Task: estimate the HSE06 hybrid DFT result for cubic Sn₃GeSe₄ (space group Pm3̄m) (remark: doubtful: it includes the strain energy of another functional's geometry).
Answer: mixing energy relative to SnSe and GeSe in the Fm3̄m structure -1.446 meV per atom